Simulation summary

| formula | symmetry | system | method | remark | formation energy [eV] |
|---|---|---|---|---|---|
| CsRbGa2S4 (cesium rubidium gallium sulfide) | C2 | neutral Rb vacancy, 32-atom cell, chemical potentials of the pure elements | PBE | - | 3.5 |
| InGa2AlAs4 (indium gallium aluminum arsenide) | R3m | neutral As vacancy (next to 4 Ga), 32-atom cell, chemical potentials of the pure elements | PBE | doubtful | 2.9 |
| C15 HfZn2 | Fd-3m | neutral Zn vacancy, 24-atom cell, Hf-rich | PET-OMat-S (machine-learned potential) | - | 1.4 |
| Li6O2ClBr | P4/mmm | neutral O vacancy, 30-atom cell, chemical potentials of the pure elements | PBEsol | doubtful: it includes the strain energy of another functional's geometry | 6.5 |
| Ga3Al3PSb5 | P3m1 | neutral Al vacancy (site 1 of 3), 36-atom cell, chemical potentials of the pure elements | PET-OMat-S (machine-learned potential) | - | 2.8 |
| Mo3CrN4 | P-3m1 | neutral O interstitial, 32-atom cell, from the pure elements | BLYP | doubtful: it includes the strain energy of another functional's geometry | 2.9 |
| beta-SiC | - | neutral antisite C on the Si sublattice, 54-atom cell, Si-rich growth conditions | SevenNet-0 (machine-learned potential) | - | 4.3 |
| α-cristobalite SiO2 | - | neutral Si vacancy, 24-atom cell, O-rich growth conditions | PBE | - | 7.3 |
| TiNb2MoSi8 (titanium niobium molybdenum silicide) | C222 | neutral Nb vacancy, 24-atom cell, chemical potentials of the pure elements | r2SCAN | - | 3.3 |
| cubic BaZrO3 | Pm-3m | neutral Ba vacancy, 40-atom cell, from the pure elements | PBEsol | - | 8.7 |
| rhombohedral Al4C3 | - | neutral C vacancy (5-fold site), 28-atom cell, C-rich growth conditions | PET-OMat-S (machine-learned potential) | - | 2.0 |
| rhombohedral Sb2Se3 | R-3m | neutral Sb vacancy, 35-atom cell, Se-rich | vdW-DF-cx | doubtful: it includes the strain energy of another functional's geometry | 1.0 |
| InGaPAs | P3m1 | neutral antisite In on the Ga sublattice (next to 1 As and 3 P), 32-atom cell, chemical potentials of the pure elements | PBE | doubtful: it includes the strain energy of another functional's geometry | 0.4 |
| MgCd3Zn4O8 (magnesium cadmium zinc oxide) | Cm | neutral Zn vacancy (site 1 of 3), 32-atom cell, chemical potentials of the pure elements | PBEsol | - | 5.7 |
| HfZrSi2O8 | I-4m2 | neutral O interstitial, 36-atom cell, from the pure elements | PBEsol | - | 2.0 |
| vacancy-ordered double perovskite Rb2WCl6 | Fm-3m | neutral W interstitial, 36-atom cell, from the pure elements | vdW-DF-cx | doubtful: it includes the strain energy of another functional's geometry | 4.0 |